Simulation summary

low-density a-InGaZnO4 (ρ = 5.24 g/cm³), Ga atom (neighbours O at 1.82, 1.82 and 1.83 Å; H at 1.63 Å; nearest metal Zn at 2.66 Å; 1.63 Å from the defect) at interstitial H (charge -1; as H on metal; nearest metals Ga at 1.6 Å, Zn at 1.7 Å, In at 3.3 Å, Ga at 3.4 Å and In at 3.4 Å) by LAK ΔSCF on r²SCAN geometries (remark: not checked against measurements; a learned potential made the glass; usually not the lowest form at this charge; without the cell's charged background, about 0.2 eV higher per unit of positive charge) → core-level Ga 2p binding-energy shift (relative to its element's mean in the defect-free film) -0.05 eV
silicon (100) surface in the 2×1 reconstruction with one fluorine atom at each end of every dimer, etch step (*Si)2(*SiF)Si• + NF3(g) → (*Si)2(*SiF)SiF + NF2(g) (the dangling bond taking F from NF3), 1.18 nm² cell by transition-state theory on HSE06-D3(BJ)//r²SCAN+rVV10 with a CCSD(T) cluster correction (remark: this method missed its lab check on barriers; semilocal DFT tends to lower or remove radicals' barriers) → log10 of the rate of crossing the barrier in s⁻¹ (from the gas at 1 Torr, per free site, 25 °C) -3.1, log10 of the rate of crossing the barrier in s⁻¹ (from the gas at 1 Torr, per free site, 250 °C) -0.5, log10 of the rate of crossing the barrier in s⁻¹ (from the gas at 1 Torr, per free site, 600 °C) 1.1, log10 of the rate constant of crossing the barrier in s⁻¹ (from the adsorbed state, 25 °C) 5.8